According to DFT-r2SCAN, Y5Ni19 (R-3m) has a minimum Ni–Ni interatomic distance of 2.40 Å and an Y–Ni nearest-neighbor distance of 2.79 Å.
According to r²SCAN shifted to the HSE06 gap, SrBe2AsP (I4mm) has a calculated excess of the optical onset over the energy gap of 0.13 eV, a photon energy at which the direct absorption coefficient reaches 10 μm⁻¹ of 3.02 eV, an absorption coefficient at 589 nm from direct transitions of 4.7 per μm and a maximum theoretical PV efficiency for a 0.5-micrometer-thick absorber (direct absorption only) of 29.0 %.
According to r²SCAN+rVV10, NiMnTeS (R3m) has a magnetization M of 0.00 μB per atom.
According to r²SCAN+rVV10, the 119Sn Mössbauer parameters of Fr2SnPo3 (C2/m) has a Sn isomer shift relative to CaSnO3 or SnO2 of 1.96 mm/s, a Mössbauer quadrupole splitting of tin of 0.92 mm/s, a zz component of the Sn electric-field-gradient tensor in its principal axis system of -10.3 ×10²¹ V/m² and a Sn quadrupolar asymmetry parameter ηQ of 0.72.